Simulation summary

At the rev-vdW-DF2 level, the reaction CHC(O)CHC(C)O* → CC(O)CHC(C)O* + H* on Rh(211) shows a C-H distance in the transition state (breaking bond) of 1.53 Å, a magnitude of the transition state's imaginary frequency (rigid slab) of 721 cm-1, a net Bader charge on the adsorbate in the transition state of -1.34 e and a zero-point correction to the forward barrier of -0.15 eV.
At the rev-vdW-DF2 level, cyclo[C(CHCH)CCCHCH]* + O* → cyclo[C(CHC)CCCHCH]* + OH* on Ru(10-15) shows a C-H distance in the transition state (breaking bond) of 1.32 Å, a H-O distance in the transition state (forming bond) of 1.36 Å, a magnitude of the transition state's imaginary frequency (rigid slab) of 1453 cm-1, a net Bader charge on the adsorbate in the transition state of -1.92 e and a zero-point correction to the forward barrier of -0.15 eV.
According to rev-vdW-DF2, CH3C(CH)N(a) → CH3C(C)N(a) + H(a) on the Mo(321) facet has a C-H distance in the transition state (breaking bond) of 1.49 Å, a magnitude of the transition state's imaginary frequency (rigid slab) of 923 cm-1, a net Bader charge on the adsorbate in the transition state of -1.64 e and a zero-point correction to the forward barrier of -0.16 eV.
At the rev-vdW-DF2 level, the surface reaction CH2CH* + O* ⟶ C2H2* + OH* on the Ir(211) slab shows a C-H distance in the transition state (breaking bond) of 1.42 Å, a H-O distance in the transition state (forming bond) of 1.25 Å, a magnitude of the transition state's imaginary frequency (rigid slab) of 1619 cm-1, a net Bader charge on the adsorbate in the transition state of -0.82 e and a zero-point correction to the forward barrier of -0.17 eV.